Within PET-OMAD-S (machine-learned potential), orthorhombic Al$_{4}$NP$_{2}$Bi in Pmm2 (fixed Ga$_{4}$NP$_{2}$Bi cell) (remark: without LO-TO splitting) is found to have an ω$_{max}$(Γ) of 470 cm⁻¹.

BaRu2C2 in I4/mmm was studied in DFT (PBEsol) (remark: without LO-TO splitting), where its ω$_{max}$(Γ) equals 536 cm⁻¹.

hexagonal RbICl$_{2}$ in P6$_{3}$/mmc was studied in r2SCAN+D3(BJ) (remark: without LO-TO splitting), where its ω$_{max}$(Γ) equals 282 cm⁻¹.

Within SevenNet-l3i5 (machine-learned potential), hexagonal Zr$_{2}$Hf in P6/mmm (biaxial ε$_{∥}$ = -1.5%, (0001) plane) (remark: without LO-TO splitting) is found to have an ω$_{max}$(Γ) of 163 cm⁻¹.